DFT results

DFT-HSE06 gives Mn2 Mo1 O6 (space group #162) a cell volume per atom of 10 Å³/atom. DFT-r2SCAN gives Fe1 Rh2 Sn1 (space group #139) a cell volume per atom of 15 Å³/atom. DFT-PBEsol gives Ba1 I1 O6 Tl1 (space group #149) a cell volume per atom of 17 Å³/atom. DFT (LDA) gives Ge2SeTe (space group R3m) a cell volume per atom of 25 Å³/atom. TM predicts that Cl2 F4 Rb2 Zr1 (space group #12) has a cell volume per atom of 21 Å³/atom. DFT (LDA) predicts that As4 Ga4 In1 P1 (space group #44) has a cell volume per atom of 23 Å³/atom. rev-vdW-DF2 gives boron monosulfide (BS) (space group #164) a cell volume per atom of 14 Å³/atom. DFT (LDA) predicts that stannite Ag2CdGeSe4 has a cell volume per atom of 25 Å³/atom. r²SCAN+SOC gives Au1 N1 Pt1 Sr2 (space group #123) a cell volume per atom of 22 Å³/atom. DFT-HSE06 gives Mg5 S4 Se1 (space group #160) a cell volume per atom of 23 Å³/atom. DFT (LDA) gives Ni3ZnAl2 (space group P4/mmm) a cell volume per atom of 11 Å³/atom. DFT-r2SCAN gives B1 barium monoxide a cell volume per atom of 21 Å³/atom. DFT-r2SCAN gives Cu2GaAlTe4 (space group I-42m) a cell volume per atom of 27 Å³/atom. DFT-PBEsol predicts that Cd3 Hg1 Se2 Te2 (space group #156) has a cell volume per atom of 31 Å³/atom. MACE-MPA-0 (machine-learned potential) predicts that Hf1 Li1 Sc2 (space group #123) has a cell volume per atom of 23 Å³/atom. DFT-PBEsol predicts that Co3 Cu2 In2 Ni1 (space group #69) has a cell volume per atom of 13 Å³/atom.